| Crystal | Symmetry | Case | Theory | Remark | Result |
|---|---|---|---|---|---|
| LaAg2GaS4 | I-4 | - | MS-B86bl | - | mean electron effective mass 0.35 m_e |
| CuNb2Sb3 | P-4m2 | - | MN12-L | - | density of states within about 0.2 eV of the Fermi level 0.558 states/eV per atom |
| ZrTiNbGa | Cmm2 | - | PET-OMAD-S (machine-learned potential) | - | volume 17.5 Å³/atom |
| Al6N2P3As | P3m1 | - | revPBE0 | - | calculated smallest direct gap 0.986 eV |
| InGa3N4 | R3m | +0.75% shear strain between [1-100] and [11-20] | SevenNet-0 (machine-learned potential) | - | energy relative to the unstrained cell 0.181 meV/atom; shear stress 0.604 GPa |
| NiPdZn2As2 | P-4m2 | - | WC | - | volume 16.0 Å³/atom |
| CaMgAsCl | R-3m | - | HSE06+D3 | - | lattice constant a 4.282 Å; lattice constant c 37.47 Å; density 2.927 g/cm³; mean distance to the nearest neighbour 2.693 Å |
| AgCuAlTe3 | P1 | - | SevenNet-l3i5 (machine-learned potential) | - | elastic Debye temperature 164.4 K |
| Rb4ZnSb2 | R-3m | - | PET-MAD-S 1.6 (machine-learned potential) | - | shear modulus (Hill average) 6.67 GPa; Young's modulus (Hill average) 16.70 GPa; elastic constant C11 24.06 GPa; elastic constant C12 8.85 GPa; elastic constant C13 2.01 GPa; elastic constant C33 27.47 GPa |
| Zn2SnGeP4 | I-4 | shear strain of +3.6% between the [100] and [001] directions | DFT-r2SCAN | - | lowest optical phonon at the zone centre (negative if imaginary) 92.77 cm⁻¹; mean electronic relative permittivity 10.63; long-wavelength refractive index (mean over directions) 3.260 |
| Zr2PdN | P63/mmc | - | DFT (LDA) | doubtful: it includes the strain energy of another functional's geometry | formation energy -1.28 eV/atom |
| Sr2PdPtH8 | C2/m | - | PET-MAD-S 1.6 (machine-learned potential) | - | bulk modulus 40 GPa |
| SrCaZrPbO6 | R3 | - | DFT-PBEsol | - | bulk modulus 133 GPa |
| In2GaBSb4 | Pmm2 | - | DFT-PBEsol | - | density of states within about 0.2 eV of the Fermi level 0.071 states/eV per atom; shear modulus (Hill average) 26.74 GPa; Young's modulus (Hill average) 68.65 GPa; Poisson's ratio (Hill average) 0.283; Vickers hardness (empirical estimate) 4.038 GPa; longitudinal speed of sound in a polycrystal 3.896 km/s |
| Hf2N2Se | P6_3/mmc | - | DFT-r2SCAN | - | hole mass (harmonic mean over directions) 0.415 m_e; energy relative to the P-3m1 structure -14.30 meV/atom |
| MgCdZn4O6 | P3m1 | - | r2SCAN+D3(BJ) | - | volume 12.3 Å³/atom |